{"compound": "ordered Ge₀.₇₅Si₀.₂₅", "space_group": "R3m, rhombohedral", "method": "SevenNet-0 (machine-learned potential)", "volume [Å³/atom]": 23}